Simulation summary

## orthorhombic TiSn₃O₈ (Immm), neutral V_{Ti} center, Ti-rich
r²SCAN results
defect formation energy: 16.25 eV